* gaseous WO2(NMe2), name: (dimethylamido)dioxotungsten: ωB97M-V//ωB97X-D3(BJ) change in the cation's energy on relaxing from the neutral's geometry -0.54 eV, change in the anion's energy on relaxing from the neutral's geometry -0.14 eV
* gaseous OPh, name: phenoxyl radical: ωB97M-V//ωB97X-D3(BJ) change in the cation's energy on relaxing from the neutral's geometry -0.15 eV, change in the anion's energy on relaxing from the neutral's geometry -0.07 eV
* gaseous Ge(OH), name: hydroxogermanium: ωB97M-V//ωB97X-D3(BJ) change in the cation's energy on relaxing from the neutral's geometry -0.26 eV, change in the anion's energy on relaxing from the neutral's geometry -0.11 eV
* gaseous MeOCH2CH2OMe, name: 1,2-dimethoxyethane: ωB97M-V//ωB97X-D3(BJ) change in the cation's energy on relaxing from the neutral's geometry -0.96 eV
* gaseous NbF5(C2H4), name: (ethylene)pentafluoroniobium: ωB97M-V//ωB97X-D3(BJ) (remark: DFT may falsely share the charge between the ion's pieces) change in the cation's energy on relaxing from the neutral's geometry (the cation is in loosely held pieces) -1.58 eV
* gaseous BH3(PMe3), name: trihydrido(trimethylphosphine)boron: ωB97M-V//ωB97X-D3(BJ) change in the cation's energy on relaxing from the neutral's geometry -1.19 eV
* gaseous WO2(OH)(OtBu), name: (tert-butoxo)(hydroxo)dioxotungsten: ωB97M-V//ωB97X-D3(BJ) change in the cation's energy on relaxing from the neutral's geometry -0.75 eV
* gaseous Ni(CO)3(NH3), name: amminetricarbonylnickel: ωB97M-V//ωB97X-D3(BJ) change in the cation's energy on relaxing from the neutral's geometry -0.66 eV